PBE0-D3(BJ)//ωB97X-D3(BJ) gives gaseous SnH3(NHtBu) (name: (tert-butylamido)trihydridotin) (remark: not checked against measurements; the ion is at best metastable) an adiabatic electron affinity (EA_a) of -0.20 eV and an anion VDE of 1.15 eV.
B2GP-PLYP-D3(BJ)//ωB97X-D3(BJ) predicts that gaseous COCl2 (name: carbonyl chloride) (remark: not checked against measurements) has an adiabatic electron affinity (EA_a) of 1.26 eV and an anion VDE of 3.49 eV.
ωB97M-V//ωB97X-D3(BJ) gives gaseous RuO2F (name: fluorodioxoruthenium) (remark: not checked against measurements) an adiabatic electron affinity (EA_a) of 3.21 eV and an anion VDE of 3.42 eV.
B2GP-PLYP-D3(BJ)//ωB97X-D3(BJ) gives gaseous CHF=CH (name: 2-fluorovinyl radical) an adiabatic electron affinity (EA_a) of 1.51 eV.
ωB97M-V//ωB97X-D3(BJ) predicts that gaseous SnCl3(OH2) (name: aquatrichlorotin) (remark: not checked against measurements) has an EA_ad (anion is a loosely bound fragment complex) of 4.12 eV.
r²SCAN-D4//ωB97X-D3(BJ) predicts that gaseous ZrCl(NH2)3 (name: triamidochlorozirconium) (remark: not checked against measurements; the ion is at best metastable; a dipole-bound anion wouldn't show in this basis) has an adiabatic electron affinity (EA_a) of -0.11 eV.
ωB97M-V//ωB97X-D3(BJ) predicts that gaseous Al(tBu)Cl2 (name: (tert-butyl)dichloroaluminium) (remark: not checked against measurements) has an adiabatic electron affinity (EA_a) of 0.86 eV and an anion VDE of 1.85 eV.
CCSD(T)//ωB97X-D3(BJ) predicts that gaseous SiF3Br (name: bromotrifluorosilane) (remark: not checked against measurements) has an adiabatic electron affinity (EA_a) of 0.29 eV and an anion VDE of 2.66 eV.